Within r2SCAN meta-GGA, a Rh atom occupying a Hf lattice site in m-HfO$_2$ (most stable configuration of each charge state) (remark: the supercell may bias an open shell's anisotropy; not checked against measurements) is found to have a lowest principal value of the elastic dipole (positive if it expands the crystal) (charge 0) of -10.1 eV, a middle principal value of the elastic dipole (positive if it expands the crystal) (charge 0) of -0.8 eV and a highest principal value of the elastic dipole (positive if it expands the crystal) (charge 0) of 4.0 eV.

Within HSE06 hybrid DFT, a B–O defect pair ($\mathrm{B_{C}}$–$\mathrm{O_{C}}$) in 3C-SiC (most stable configuration of each charge state) (remark: not checked against measurements) is found to have a lowest principal value of the elastic dipole (positive if it expands the crystal) (charge +1, Fermi level at the valence band top) of 3.1 eV, a middle principal value of the elastic dipole (positive if it expands the crystal) (charge +1, Fermi level at the valence band top) of 3.9 eV and a highest principal value of the elastic dipole (positive if it expands the crystal) (charge +1, Fermi level at the valence band top) of 9.1 eV.